First-principles data

crystal & space group & case & theory & theoretical widest band gap in the vicinity of the Fermi level [eV] & theoretical E_LUMO − E_HOMO [eV] \\
\hline
orthorhombic As3 Ga2 In1 & Pmm2, no. 25 & substitutional Pb impurity at the Ga site (site 2 of 3), 1 in 8 & HSE06 & 0.267 & 0.000 \\